Simulation summary

| Formula | Symmetry | Case | Theory | Remark | Result |
|---|---|---|---|---|---|
| NiGeSb | Pbca | - | r2SCAN meta-GGA | - | volume 17.9 Å^3/atom |
| TiZr2C3 | #164 | dilute limit of Sn doping | r2SCAN meta-GGA | - | E_sol(Sn) 3.68 eV; heat of solution of tin at its solubility limit 3.68 eV; change in supercell volume due to one Sn atom 6.5 Å3 |
| beta-Si3N4 | - | antisite Si on the N sublattice | r²SCAN, against HSE06's band edges | - | donor level below the CBM 2.14 eV; acceptor CTL w.r.t. VBM 4.28 eV; deepest defect transition level, from the nearer of the VBM and CBM 2.14 eV; photon energy ħω_max at the maximum of the defect emission band 3.55 eV; classical barrier for nonradiative carrier capture 4.29 eV |
| Sr14Fe14O39 | P1 | - | r²SCAN+U | the magnetic order is undecided | magnetization M 0.23 μB per atom |
| CuPr4S3 | #139 | - | r2SCAN meta-GGA | - | volume 25.0 Å^3/atom |
| A15 AuTa3 | - | - | r²SCAN+rVV10 | - | E_form -0.07 eV per atom |
| ZrMgO3 | #161 | - | r²SCAN+rVV10 | - | density ρ 4.77 g/cm3; ΔE vs. competing phases 56 meV/atom; cohesion energy 6.69 eV per atom |
| Ti6ZnSb | Pm-3 | (221) surface | r2SCAN meta-GGA | - | WF 3.70 eV |
| Ga16Mg8Te16Se15S | #1 | - | HSEsol | - | calculated band gap including spin-orbit coupling 2.18 eV; density ρ 4.83 g/cm3; ΔE vs. competing phases 35 meV/atom |
| CaCu3MnRu3O12 | R-3 | (10-11) surface | r2SCAN meta-GGA | - | r2SCAN molecular adsorption energy of H2O -0.95 eV |
| Cu2Zr2Si3(112) surface | #63 | - | r2SCAN meta-GGA | - | surface formation energy 1.34 J/m2 |
| AuRbS3 | #15 | - | r2SCAN meta-GGA | - | volume 28.5 Å^3/atom |
| Th5As4Se | #71 | - | r²SCAN+rVV10 | - | density ρ 9.56 g/cm3; ΔE vs. competing phases 2 meV/atom; cohesion energy 6.31 eV per atom; total DOS at the Fermi energy 0.58 per eV per atom |
| Bi8Pd3La4 | #115 | - | r²SCAN+rVV10 | - | B_0 63 GPa |
| Pt2BiO4 | #88 | neutral Bi vacancy defect, Bi-rich chemical potentials | r2SCAN meta-GGA | - | E_form 4.07 eV |
| Li3CuMg8In4S16 | Cm | - | HSE06 hybrid DFT | - | calculated band gap including spin-orbit coupling 2.94 eV |
| CrGaO3 | #148 | - | r2SCAN meta-GGA | - | rigidity modulus 107 GPa; modulus of elasticity in tension 278 GPa |
| Sn3In4O12 | #2 | Mg substitutional on In | r²SCAN, against HSE06's band edges | - | donor level below the CBM 1.47 eV; acceptor CTL w.r.t. VBM 1.29 eV; deepest defect transition level, from the nearer of the VBM and CBM 1.29 eV |
| CaPrAlO4 | Cmcm | - | HSE06 hybrid DFT | 4f levels left out | calculated direct band gap 4.66 eV; calculated band gap including spin-orbit coupling 4.65 eV |
| RbReO4 | I41/a | - | TASK | - | calculated difference between the minimum direct gap and the fundamental gap with the TASK functional 0.00 eV |
| GaNb5Sb2(100) surface | #140 | - | r2SCAN meta-GGA | - | WF 4.18 eV |
| Hf3Zn2Ga10Al | P4mm | - | r²SCAN+rVV10 | - | volume 16.4 Å^3/atom |
| BaTeS3(011) surface | #62 | - | r2SCAN meta-GGA | - | r2SCAN molecular adsorption energy of H2 -0.06 eV |
| TaIn24As7O56 | #5 | - | HSE06 hybrid DFT | - | calculated band gap E_g 2.62 eV |